[HSE06+D3] strontium tin sulfide (SrSnS3) (space group Pnma): calculated smallest direct gap = 1.94 eV, calculated electronic band gap E_g with SOC included = 1.63 eV, crystal density = 4.64 g cm⁻³, signed distance to the hull of all other phases (positive above) = -32 meV atom⁻¹
[r²SCAN+rVV10] beryllium tin telluride (Be7SnTe8) (space group P3m1), (11-20) surface plane: γ_surf = 0.50 J m-2